Simulation summary

| Compound | Method | Remark | Activation barrier from the separately adsorbed reactants [eV] |
|---|---|---|---|
| reaction CHC(O)O* + O* → CC(O)O* + OH* on the Mo(110) surface | RPBE//rev-vdW-DF2 | - | 1.64 |
| reaction RuOF₄* + Zn* → RuOF₃* + ZnF* on the Ru(0001) surface | RPBE//rev-vdW-DF2 | the saddle is only one stage's, and another may be higher; DFT didn't follow the whole path; the top lies below the separated reactants or products | -0.01 |